r2SCAN predicts that Hf3V3Ga2B (hafnium vanadium gallium boride) (No. 189) has a mass density of 9.92 g cm⁻³, a decomposition energy (negative if stable) of 58 meV atom⁻¹, a cohesive energy (E_coh) of 5.46 eV/atom and a density of states at the Fermi level of 0.30 per eV per atom.
r2SCAN gives NbCoGe (niobium cobalt germanide) (No. 62) a mass density of 8.89 g cm⁻³, a decomposition energy (negative if stable) of 93 meV atom⁻¹, a cohesive energy (E_coh) of 5.43 eV/atom and a density of states at the Fermi level of 0.32 per eV per atom.
r2SCAN+rVV10 gives RaZrSe3 (radium zirconium selenide) (No. 221) a mass density of 6.31 g cm⁻³, a decomposition energy (negative if stable) of 34 meV atom⁻¹ and a cohesive energy (E_coh) of 5.03 eV/atom.
r2SCAN predicts that RbLi(N3)2 (I4/mcm) has a mass density of 2.18 g cm⁻³, a decomposition energy (negative if stable) of 38 meV atom⁻¹ and a cohesive energy (E_coh) of 4.04 eV/atom.
r2SCAN gives Cu2ZnCl4 (copper zinc chloride) (No. 121) a mass density of 3.67 g cm⁻³, a decomposition energy (negative if stable) of 27 meV atom⁻¹ and a cohesive energy (E_coh) of 2.98 eV/atom.
r2SCAN+rVV10 gives Tl2Ag2ZrS4 (thallium silver zirconium sulfide) (No. 21) a mass density of 6.09 g cm⁻³, a decomposition energy (negative if stable) of 74 meV atom⁻¹ and a cohesive energy (E_coh) of 4.01 eV/atom.
r2SCAN gives Sr2InTaO6 (strontium indium tantalum oxide) (No. 87) a mass density of 7.01 g cm⁻³, a decomposition energy (negative if stable) of 7 meV atom⁻¹ and a cohesive energy (E_coh) of 6.07 eV/atom.
PBEsol predicts that Li2Ag4O3 (C2/m) has a mass density of 6.96 g cm⁻³.
r2SCAN predicts that ThOs2SiC (No. 63) has a mass density of 13.59 g cm⁻³, a decomposition energy (negative if stable) of -52 meV atom⁻¹, a cohesive energy (E_coh) of 7.48 eV/atom and a density of states at the Fermi level of 0.34 per eV per atom.
r2SCAN+rVV10 gives downeyite (selenium(IV) oxide) a mass density of 4.24 g cm⁻³, a decomposition energy (negative if stable) of -197 meV atom⁻¹ and a cohesive energy (E_coh) of 3.55 eV/atom. When it is measured, the density is 4.15 g/cm³ (downeyite).
r2SCAN predicts that Ba2CdSi2O7 (No. 113) has a mass density of 4.74 g cm⁻³, a decomposition energy (negative if stable) of -13 meV atom⁻¹ and a cohesive energy (E_coh) of 5.79 eV/atom.
r2SCAN+D4 gives IrTeCl (No. 156) a mass density of 8.18 g cm⁻³ and a decomposition energy (negative if stable) of 56 meV atom⁻¹.
r2SCAN predicts that CaCrO3 (calcium chromium oxide) (No. 62) has a mass density of 4.45 g cm⁻³ and a cohesive energy (E_coh) of 5.50 eV/atom.
r2SCAN predicts that MnCo2CuC (P4/mmm) has a mass density of 7.53 g cm⁻³, a cohesive energy (E_coh) of 4.69 eV/atom and a density of states at the Fermi level of 0.51 per eV per atom.
r2SCAN+U gives LiNi2FeO4 (lithium nickel iron oxide) (No. 91) a mass density of 5.60 g cm⁻³ and a decomposition energy (negative if stable) of 5 meV atom⁻¹.
r2SCAN+U gives SrMn2O4 (strontium manganese oxide) (No. 11) a mass density of 4.66 g cm⁻³ and a decomposition energy (negative if stable) of 9 meV atom⁻¹.
r2SCAN+rVV10 predicts that BaGa2SnS6 (barium gallium tin sulfide) (No. 1) has a mass density of 4.04 g cm⁻³, a decomposition energy (negative if stable) of 24 meV atom⁻¹ and a cohesive energy (E_coh) of 4.14 eV/atom.
r2SCAN gives Eu2AlSiO6 (Fm-3m) a mass density of 7.48 g cm⁻³, a cohesive energy (E_coh) of 6.24 eV/atom and a density of states at the Fermi level of 0.874 per eV per atom.
r2SCAN gives HfWN3 (Cmcm) a mass density of 12.74 g cm⁻³, a cohesive energy (E_coh) of 6.84 eV/atom and a density of states at the Fermi level of 0.248 per eV per atom.
PBE predicts that Rh3SnB (Pm-3m) has a mass density of 10.24 g cm⁻³, a decomposition energy (negative if stable) of 7 meV atom⁻¹, a cohesive energy (E_coh) of 5.70 eV/atom and a density of states at the Fermi level of 0.32 per eV per atom.
r2SCAN+U gives MgV4O5 (magnesium vanadium oxide) (No. 12) a mass density of 5.14 g cm⁻³ and a decomposition energy (negative if stable) of 13 meV atom⁻¹.
r2SCAN+rVV10 gives Cs3ZrAs2 (Ibam) a mass density of 4.46 g cm⁻³, a decomposition energy (negative if stable) of 58 meV atom⁻¹, a cohesive energy (E_coh) of 3.13 eV/atom and a density of states at the Fermi level of 0.13 per eV per atom.
r2SCAN predicts that CdPt3O6 (cadmium platinum oxide) (No. 65) has a mass density of 11.23 g cm⁻³, a decomposition energy (negative if stable) of -75 meV atom⁻¹ and a cohesive energy (E_coh) of 4.35 eV/atom.
PBEsol gives Pb2Th5O12 (lead thorium oxide) (No. 12) a mass density of 9.63 g cm⁻³.